Calculated properties

[r2SCAN+rVV10] Li₃FeN₂ [Ibam]: net spin moment = 0.00 Bohr magnetons per atom
[DFT (r2SCAN)] NaLi₂VO₄ [I-42m]: net spin moment = 0.00 Bohr magnetons per atom